First-principles data

Task: estimate the ωB97X-D3(BJ) result for gaseous BH(iPr)2 (name: diisopropylborane).
Answer: B-H distance (center to ligand) 1.210 Å, B-C distance (center to ligand) 1.570 Å, C-B-C angle 122 degrees and C-B-H angle 119 degrees